{"formula": "ZnGa2Se4", "sg": "P-42m, No. 111", "xc": "r²SCAN", "rms displacement along one axis at 298 K (Zn) [Å]": 0.111, "rms displacement along one axis at 298 K (Ga) [Å]": 0.100, "rms displacement along one axis at 298 K (Se) [Å]": 0.099}
{"formula": "Sr3Al2MoO9", "sg": "P-3m1", "xc": "r²SCAN", "rms displacement along one axis at 298 K (Sr) [Å]": 0.073, "rms displacement along one axis at 298 K (Al) [Å]": 0.060, "rms displacement along one axis at 298 K (Mo) [Å]": 0.050, "rms displacement along one axis at 298 K (O) [Å]": 0.077}
{"formula": "ZrCl3", "sg": "C2/m, No. 12", "xc": "r2SCAN+rVV10", "rms displacement along one axis at 298 K (Zr) [Å]": 0.117, "rms displacement along one axis at 298 K (Cl) [Å]": 0.139}
{"formula": "CaMg2BiAs", "sg": "P3m1", "xc": "r2SCAN+rVV10", "rms displacement along one axis at 298 K (Ca) [Å]": 0.110, "rms displacement along one axis at 298 K (Mg) [Å]": 0.108, "rms displacement along one axis at 298 K (Bi) [Å]": 0.099, "rms displacement along one axis at 298 K (As) [Å]": 0.093}
{"formula": "Na2ZnSiO4", "sg": "Pna21, No. 33", "xc": "r²SCAN", "rms displacement along one axis at 298 K (Na) [Å]": 0.129, "rms displacement along one axis at 298 K (Zn) [Å]": 0.091, "rms displacement along one axis at 298 K (Si) [Å]": 0.079, "rms displacement along one axis at 298 K (O) [Å]": 0.108}
{"formula": "LaGaOSe2", "sg": "Pca21, No. 29", "xc": "r²SCAN", "rms displacement along one axis at 298 K (La) [Å]": 0.080, "rms displacement along one axis at 298 K (Ga) [Å]": 0.099, "rms displacement along one axis at 298 K (O) [Å]": 0.088, "rms displacement along one axis at 298 K (Se) [Å]": 0.098}
{"formula": "monoclinic GeP", "xc": "r2SCAN+rVV10", "rms displacement along one axis at 298 K (Ge) [Å]": 0.101, "rms displacement along one axis at 298 K (P) [Å]": 0.105}
{"formula": "Mn11Pd21", "sg": "P4/mmm, No. 123", "xc": "r²SCAN", "rms displacement along one axis at 298 K (Mn) [Å]": 0.081, "rms displacement along one axis at 298 K (Pd) [Å]": 0.077}
{"formula": "Sr2CaSe3", "sg": "Immm, No. 71", "xc": "r2SCAN+rVV10", "rms displacement along one axis at 298 K (Sr) [Å]": 0.094, "rms displacement along one axis at 298 K (Ca) [Å]": 0.101, "rms displacement along one axis at 298 K (Se) [Å]": 0.094}
{"formula": "BiGa3(BO3)4", "sg": "R32, No. 155", "xc": "r²SCAN", "rms displacement along one axis at 298 K (Bi) [Å]": 0.075, "rms displacement along one axis at 298 K (Ga) [Å]": 0.063, "rms displacement along one axis at 298 K (B) [Å]": 0.068, "rms displacement along one axis at 298 K (O) [Å]": 0.080}
{"formula": "Tm2CuB4O10", "sg": "P21/c, No. 14", "xc": "r²SCAN", "rms displacement along one axis at 298 K (Tm) [Å]": 0.058, "rms displacement along one axis at 298 K (Cu) [Å]": 0.067, "rms displacement along one axis at 298 K (B) [Å]": 0.059, "rms displacement along one axis at 298 K (O) [Å]": 0.065}
{"formula": "Ca2ZnO3", "sg": "Cmc21, No. 36", "xc": "r²SCAN", "rms displacement along one axis at 298 K (Ca) [Å]": 0.087, "rms displacement along one axis at 298 K (Zn) [Å]": 0.088, "rms displacement along one axis at 298 K (O) [Å]": 0.092}
{"formula": "SrLaON", "sg": "Pmma, No. 51", "xc": "r²SCAN", "rms displacement along one axis at 298 K (Sr) [Å]": 0.087, "rms displacement along one axis at 298 K (La) [Å]": 0.083, "rms displacement along one axis at 298 K (O) [Å]": 0.100, "rms displacement along one axis at 298 K (N) [Å]": 0.100}
{"formula": "CuAlTiS4", "sg": "Imma, No. 74", "xc": "r²SCAN", "rms displacement along one axis at 298 K (Cu) [Å]": 0.098, "rms displacement along one axis at 298 K (Al) [Å]": 0.094, "rms displacement along one axis at 298 K (Ti) [Å]": 0.107, "rms displacement along one axis at 298 K (S) [Å]": 0.082}
{"formula": "TiCu2", "sg": "Cmcm", "xc": "r²SCAN", "rms displacement along one axis at 298 K (Ti) [Å]": 0.074, "rms displacement along one axis at 298 K (Cu) [Å]": 0.080}
{"formula": "Tl2Mn(SO4)2·6H2O", "sg": "P21/c, No. 14", "xc": "r2SCAN+U+rVV10", "rms displacement along one axis at 298 K (Tl) [Å]": 0.182, "rms displacement along one axis at 298 K (Mn) [Å]": 0.143, "rms displacement along one axis at 298 K (H) [Å]": 0.203, "rms displacement along one axis at 298 K (S) [Å]": 0.142, "rms displacement along one axis at 298 K (O) [Å]": 0.177}
{"formula": "Bi2CoSnO6", "sg": "P21/c, No. 14", "xc": "r2SCAN+U", "rms displacement along one axis at 298 K (Bi) [Å]": 0.088, "rms displacement along one axis at 298 K (Co) [Å]": 0.077, "rms displacement along one axis at 298 K (Sn) [Å]": 0.064, "rms displacement along one axis at 298 K (O) [Å]": 0.097}
{"formula": "AlCrV2O6", "sg": "R3, No. 146", "xc": "r2SCAN+U", "rms displacement along one axis at 298 K (Al) [Å]": 0.060, "rms displacement along one axis at 298 K (Cr) [Å]": 0.055, "rms displacement along one axis at 298 K (V) [Å]": 0.057, "rms displacement along one axis at 298 K (O) [Å]": 0.066}
{"formula": "CsNaTe", "sg": "P4/nmm, No. 129", "xc": "r2SCAN+rVV10", "rms displacement along one axis at 298 K (Cs) [Å]": 0.170, "rms displacement along one axis at 298 K (Na) [Å]": 0.160, "rms displacement along one axis at 298 K (Te) [Å]": 0.142}
{"formula": "Sr3CaTe4", "sg": "Cmmm", "xc": "r2SCAN+rVV10", "rms displacement along one axis at 298 K (Sr) [Å]": 0.107, "rms displacement along one axis at 298 K (Ca) [Å]": 0.115, "rms displacement along one axis at 298 K (Te) [Å]": 0.104}
{"formula": "1T-Gd2CCl2", "xc": "r2SCAN+rVV10", "rms displacement along one axis at 298 K (Gd) [Å]": 0.084, "rms displacement along one axis at 298 K (C) [Å]": 0.097, "rms displacement along one axis at 298 K (Cl) [Å]": 0.103}
{"formula": "VIr3", "sg": "Pm-3m, No. 221", "xc": "r²SCAN", "rms displacement along one axis at 298 K (V) [Å]": 0.061, "rms displacement along one axis at 298 K (Ir) [Å]": 0.049}
{"formula": "K4Y3SbSe8", "sg": "R-3m, No. 166", "xc": "r2SCAN+rVV10", "rms displacement along one axis at 298 K (K) [Å]": 0.127, "rms displacement along one axis at 298 K (Y) [Å]": 0.095, "rms displacement along one axis at 298 K (Sb) [Å]": 0.103, "rms displacement along one axis at 298 K (Se) [Å]": 0.099}
{"formula": "TiFeRhAl", "sg": "F-43m", "xc": "r²SCAN", "rms displacement along one axis at 298 K (Ti) [Å]": 0.056, "rms displacement along one axis at 298 K (Fe) [Å]": 0.057, "rms displacement along one axis at 298 K (Rh) [Å]": 0.052, "rms displacement along one axis at 298 K (Al) [Å]": 0.063}
{"formula": "BaSeS3", "sg": "Pnma, No. 62", "xc": "r2SCAN+rVV10", "rms displacement along one axis at 298 K (Ba) [Å]": 0.120, "rms displacement along one axis at 298 K (Se) [Å]": 0.105, "rms displacement along one axis at 298 K (S) [Å]": 0.123}
{"formula": "Al3CrO6", "sg": "Pc, No. 7", "xc": "r2SCAN+U", "rms displacement along one axis at 298 K (Al) [Å]": 0.055, "rms displacement along one axis at 298 K (Cr) [Å]": 0.048, "rms displacement along one axis at 298 K (O) [Å]": 0.058}
{"formula": "GdBiO4", "sg": "P21/c, No. 14", "xc": "r²SCAN", "rms displacement along one axis at 298 K (Gd) [Å]": 0.071, "rms displacement along one axis at 298 K (Bi) [Å]": 0.060, "rms displacement along one axis at 298 K (O) [Å]": 0.088}
{"formula": "Cs2V2O6·H2O", "sg": "Pbcm, No. 57", "xc": "r²SCAN", "rms displacement along one axis at 298 K (Cs) [Å]": 0.173, "rms displacement along one axis at 298 K (V) [Å]": 0.138, "rms displacement along one axis at 298 K (O) [Å]": 0.182, "rms displacement along one axis at 298 K (H) [Å]": 0.216}
{"formula": "LiSrSbS3", "sg": "P21/c, No. 14", "xc": "r²SCAN", "rms displacement along one axis at 298 K (Li) [Å]": 0.171, "rms displacement along one axis at 298 K (Sr) [Å]": 0.117, "rms displacement along one axis at 298 K (Sb) [Å]": 0.112, "rms displacement along one axis at 298 K (S) [Å]": 0.123}
{"formula": "Ag2Sc2GeO6", "sg": "C2/m, No. 12", "xc": "r²SCAN", "rms displacement along one axis at 298 K (Ag) [Å]": 0.119, "rms displacement along one axis at 298 K (Sc) [Å]": 0.087, "rms displacement along one axis at 298 K (Ge) [Å]": 0.071, "rms displacement along one axis at 298 K (O) [Å]": 0.084}
{"formula": "TbSF", "sg": "P4/nmm, No. 129", "xc": "r²SCAN", "rms displacement along one axis at 298 K (Tb) [Å]": 0.069, "rms displacement along one axis at 298 K (S) [Å]": 0.073, "rms displacement along one axis at 298 K (F) [Å]": 0.087}
{"formula": "ScNiSi", "sg": "Pnma, No. 62", "xc": "r²SCAN", "rms displacement along one axis at 298 K (Sc) [Å]": 0.072, "rms displacement along one axis at 298 K (Ni) [Å]": 0.078, "rms displacement along one axis at 298 K (Si) [Å]": 0.072}